Computed values

Crystal; System; Theory; Remark; Result
organosilicate glass (SiCOH) with CH3/Si = 2/3 (Si27C18O45H54 model); reaction Si-CH3 + NH3 → Si-NH2 + CH4 of one molecule with one Si-CH3 bond, at one 1.83 Å bond picked for a low transition state, with the attacked Si bonded to 3 O and 1 C, and the leaving C to 3 H and 1 Si at angles of 110°, 110° and 113° to the bond, with the molecule beside it, before it reacts; r²SCAN+rVV10; the glass is a bond-switching model; "Bader charge of the attacked Si 3.15 e; Bader charge of the leaving C -0.63 e; Bader charge of the molecule's N -1.28 e; Bader charge of the transferred H 0.42 e"
cyclo[CCHCHCHCHCH] adsorbed on Si-terminated C54-TiSi2(111) precovered with 18.4 Si per nm²; 1.36 nm² cell; optB88-vdW//rev-vdW-DF2; "the same calculation in rev-vdW-DF2 missed its lab check on clean surfaces; the surface itself rearranges; the layer rearranges into a lower form than its reference; an adsorbed state may be short-lived; the layer is metastable"; "formation energy (against CH4(g) and H2(g)) 4.84 eV; change in adsorption energy from the clean surface (positive if weaker) -1.19 eV"
zinc at the coincidence-lattice interface of copper (111) with the tantalum-terminated (0001) face of WC-type TaN; one solute atom per 0.66 nm², matched at 4:3 surface cells, rotated by 30°, TaN strained by -0.6% and -0.6%; r2SCAN meta-GGA; "not checked against measurements; an idealized interface, with no sites tried inside the TaN; the host has moments that may be an artifact; the conductor would break within itself first"; free-surface segregation energy from a substitutional site in bulk Cu (negative if bound) (solute on the TaN fracture surface) -0.28 eV
adsorbed CH3N(CH2)CH3 on W(110); -; rev-vdW-DF2; -; "shortest bond from adsorbate C to surface W 2.29 Å; shortest bond from adsorbate N to surface W 2.25 Å; longest C-N bond length within the adsorbate 1.51 Å"
NH3 on Si-terminated CoSi2(111); -; RPBE//rev-vdW-DF2; the same calculation in rev-vdW-DF2 missed its lab check; adsorption energy (negative if bound) -0.47 eV
F on Se's site in free-standing monolayer GaSe; -; rev-vdW-DF2; -; most stable charge with Fermi level in mid gap 1 e
gas-phase dissociative ionization e⁻ + MeOH → CH3⁺ + OH + 2 e⁻; parent molecule: methanol; PBE0-D3(BJ)//ωB97X-D3(BJ); -; thermochemical threshold energy at 0 K 13.80 eV
am-InGaZnO4; "O atom (bonded to 1 In, 1 Ga and 1 Zn; 2.73 Å from the defect) at an O vacancy holding two H (charge +2; as one H on metal and a hydroxyl; the missing O was bonded to 1 In, 1 Ga and 1 Zn; nearest metals Zn at 1.9 Å, Ga at 2.0 Å, In at 2.5 Å, Ga at 2.7 Å and Ga at 3.1 Å)"; HSE06 on r²SCAN geometries; "such values missed their lab check; a learned potential made the glass"; quadrupole coupling C_Q of ¹⁷O 4.69 MHz